Computed values

MnFe₆Ga [P6̄m2, no. 187], neutral Fe monovacancy (site 2 of 2), supercell size: 24 atoms
functional: HSE06 hybrid DFT
N(E) within ~0.4 eV of EF: 0.392 states/eV per atom
DOS spin polarization near EF: -36.30 %
cell spin magnetic moment: 61.49 μ_B
largest atomic spin magnetic moment: 4.092 μ_B

Mg6AuZn [C2/m]
functional: DFT (PBEsol)
N(E) within ~0.4 eV of EF: 0.355 states/eV per atom

Pd2SnTe3Se3 [Cm], neutral H interstitial, 27-atom cell
functional: MS-B86bl
N(E) within ~0.4 eV of EF: 0.426 states/eV per atom

La₃Pd₂NiSn₃ [P31m, no. 157], Ga on the Sn site, site fraction 1/9
functional: N12
N(E) within ~0.4 eV of EF: 0.483 states/eV per atom

fluorite-type PtSn2 [Fm-3m], W substituting for Pt, 1 in 8
functional: HISS
N(E) within ~0.4 eV of EF: 0.291 states/eV per atom

TiAu [P4/mmm, no. 123], Hf on the Ti site, site fraction 1/16
functional: r2SCAN meta-GGA
N(E) within ~0.4 eV of EF: 1.162 states/eV per atom

CaMg₂Cu₄ [I4/mmm, no. 139], neutral Ca antisite on the Mg site, supercell size: 28 atoms
functional: rVV10
N(E) within ~0.4 eV of EF: 0.388 states/eV per atom

HfNiBi [Pmma, no. 51]
functional: r2SCAN meta-GGA
remark: doubtful: the average over energy may be far from the value at the Fermi level itself, and can even change the other way
N(E) within ~0.4 eV of EF: 0.549 states/eV per atom